DFT results

Boltzmann equation in r²SCAN+U run on Cs₃NiO₃ in P2₁/c, temperature: 300 finished: mean phonon Γ/ω at 300 K (r2SCAN+U BTE) = 9.64 %
r²SCAN+rVV10 run on TlVCl6 in C2/c, (111) surface finished: E_surf = 0.18 J m⁻²
DFT-r2SCAN run on ordered Mg₀.₅Cd₀.₅I₂ in I4̄, (100) surface plane (remark: may be polar) finished: E_surf = 0.47 J m⁻²
PBE0 run on BaSrGaNbO₆ in F4̄3m finished: E_form = -2.79 eV/atom
r²SCAN's bands fitted to HSE06's (with spin-orbit coupling) run on Be₃As₂ in P4₂/nmc, temperature: 900, bands: hse06, carriers: holes, doping: 19 finished: HSE06+SOC band gap of the bands used = 1.08 eV
r²SCAN+rVV10 run on HgBr₂ in P3̄m1 finished: net magnetic moment μ = 0.00 μB/atom
DFT-r2SCAN run on BeCO₃ in R3̄c finished: theoretical density = 3.21 g/cc, signed distance to the hull of all other phases (positive above) = 272 meV/atom, energy of cohesion = 5.78 eV/atom
DD-r²SCANH with spin-orbit coupling run on GaAlH₄SeSBrCl₅ in P1 finished: energy by which the lowest direct gap exceeds the band gap with the DD-r2SCANH functional = 0.00 eV
DFT-r2SCAN run on Fe2Ni in Immm finished: computed Eg = 0.00 eV
perturbation theory (r²SCAN) run on In₂S₃ in R3m, temperature: 300, bands: hse06, carriers: electrons, doping: 19 finished: ion-clamped dielectric constant passed to AMSET = 5.9
DFT-r2SCAN run on InHf6N4 in R-3m, no spin finished: computed Eg = 0.00 eV
DFT-r2SCAN run on AlB2-type MgB2 in P6/mmm, (10-12) surface finished: E_surf = 2.09 J m⁻²